Computed values

compound, space group, theory, pressure derivative of the band gap [meV/GPa], calculated volumetric deformation potential of the energy gap [eV], calculated dE_g^dir/d ln V [eV], bulk modulus B [GPa]
orthorhombic SrVO₃Cl, No. 62, r²SCAN, -38.6, 2.45, 2.45, 63.5